First-principles data

Q: What does rVV10 give for the neutral lithium interstitial in SnW₂TaS₈ (space group Imm2) (24-atom cell, from the pure elements) (remark: doubtful: the cells may differ in a second way, such as a distortion that only some of them made, so their differences needn't come from the stated change)?
A: The defect formation energy is -1.7 eV.